The reaction O-H* + GaCl3 → O-GaCl2* + HCl (first ligand exchange) on α-cristobalite SiO2(101) with 4.9 single silanols per nm² (1.63 nm² cell) was studied in HSE06-D3(BJ)//r2SCAN+rVV10 with a ωB97M-V cluster correction (remark: r2SCAN+rVV10 missed its lab check on barriers), where its E(TS) − E(adsorbed reactants) equals 0.90 eV, its ΔE<sub>TS</sub> (vs. separated reactants) equals -0.44 eV and its reverse barrier height measured from the adsorbed product state equals 0.51 eV. Within rev-vdW-DF2//r2SCAN+rVV10, the etch step (*Si)2(*SiH)Si(NH2) + HCl(g) → (*Si)2(*SiH)SiCl + NH3(g) (HCl replacing NH2) on Si(100)-(2×1) fully covered by NH<sub>2</sub>–Si–Si–H dimers, all oriented the same way within the row (simulation cell of 1.18 nm²) (remark: r2SCAN+rVV10 missed its lab check on barriers; a higher saddle may lie on the way; a proton is already shared or passed in the adsorbed state; the saddle covers only a later part of the step) is found to have an E(TS) − E(adsorbed reactants) of 0.39 eV.